Simulation summary

Cd3SeTe2 [Imm2], +1.2% shear strain between [010] and [100] by PBEsol -> conduction-band effective mass 0.05 m0